amorphous indium-zinc oxide (2:1 In:Zn), O atom (bonded to 3 In and 1 Zn; to 4 In without the defect; 2.97 Å from the defect) at interstitial H (charge -1; as H on metal; nearest metals Zn at 1.7 Å, In at 1.8 Å, Zn at 3.0 Å, In at 3.2 Å and In at 3.3 Å) by LAK on r²SCAN geometries (remark: such values missed their lab check; a learned potential made the glass; usually not the lowest form at this charge; the sign means little, as η is near 1) => C_Q (e²qQ/h) of ¹⁷O -1.58 MHz
amorphous indium-gallium oxide (1:1 In:Ga), O atom (bonded to 1 In and 2 Ga; 3.42 Å from the defect) (the higher in coupling of 2 such) at interstitial H (charge +1; as a hydroxyl; nearest metals In at 2.6 Å, In at 2.7 Å, In at 2.7 Å, In at 3.0 Å and Ga at 3.0 Å) by r²SCAN (remark: such values missed their lab check; a learned potential made the glass; includes a lasting rearrangement of the glass) => C_Q (e²qQ/h) of ¹⁷O 6.57 MHz, asymmetry η_Q of the quadrupole coupling tensor 0.16